DFT results

Task: estimate the LAK on r2SCAN geometries result for a Zn atom (bonded to 3 O; to 4 O without the defect; 1.92 Å from the defect) at an O vacancy (charge 0; the missing O was bonded to 2 Ga and 2 Zn; nearest metals Ga at 1.2 Å, Zn at 1.8 Å, Zn at 1.9 Å, Ga at 2.6 Å and Ga at 2.9 Å) in low-density amorphous structure of InGaZnO₄ at 5.53 grams per cubic centimetre (remark: such values missed their lab check; a learned potential made the glass).
Answer: ⁶⁷Zn NMR quadrupolar coupling parameter C_Q -12.1 MHz